DFT results

Crystal, Symmetry, System, experimental value, Functional, Remark, Result
MnNi3Ga2, P-3m1, "biaxially strained by +1.5% in the (0001) plane, cell otherwise fixed", -, HSEsol, -, electronic density of states near the Fermi level (within about 0.2 eV) 0.360 states/eV per atom; spin polarisation near the Fermi level -37.08 %; largest local spin magnetic moment μ_spin 4.153 Bohr magnetons; E_strain 6.249 meV atom⁻¹; direction-averaged in-plane stress σ_ip (positive for tension) 5.601 GPa
ZrCu3S4, P-43m, -, -, optB88-vdW, "doubtful: the average over energy may be far from the value at the Fermi level itself, and can even change the other way", electronic density of states near the Fermi level (within about 0.2 eV) 1.038 states/eV per atom
Sc3N2, P-3m1, "biaxially strained by +1.5% in the (0001) plane, cell otherwise fixed", -, v2-sregTM, -, electronic density of states near the Fermi level (within about 0.2 eV) 0.328 states/eV per atom
PdCuAl2, P4/mmm, same cell size and shape as PdCuZn2, -, hybrid DFT (HSE06), -, electronic density of states near the Fermi level (within about 0.2 eV) 0.198 states/eV per atom; average band velocity magnitude at E_F 12.70 10⁵ m/s
TiMoS4, R3m, -, -, r2SCAN+rVV10, -, electronic density of states near the Fermi level (within about 0.2 eV) 0.287 states/eV per atom
gold (Au), Fm-3m, "+3% strain along [001], no Poisson relaxation", "unstrained Au (Fm-3m): plasma energy 8.7 eV, plasma energy 8.89 eV (Drude fit to optical data), plasma energy 9 eV", DFT (r2SCAN), -, electronic density of states near the Fermi level (within about 0.2 eV) 0.275 states/eV per atom; average band velocity magnitude at E_F 14.16 10⁵ m/s; directionally averaged bare plasma frequency 9.020 eV; unscreened plasma energy in the basal plane 9.011 eV; Drude plasma frequency for light polarized along c 9.036 eV; ρ × λ (directional average) 8.664 10⁻¹⁶ Ω m²
tetragonal perovskite monostrontium ruthenate, I4/mcm, [001] axis strained uniaxially by -1%, "unstrained SrRuO3 (perovskite, Pnma): ordered moment 1.4 μB (for Ru, neutron diffraction)", hybrid DFT (HSE06), -, electronic density of states near the Fermi level (within about 0.2 eV) 0.189 states/eV per atom; spin polarisation near the Fermi level -100 %; largest local spin magnetic moment μ_spin 1.254 Bohr magnetons; E_strain 1.354 meV atom⁻¹; axial stress under uniaxial loading (tensile positive) -2.550 GPa
Pt5Cd, C2/m, -, -, BEEF-vdW, -, electronic density of states near the Fermi level (within about 0.2 eV) 1.074 states/eV per atom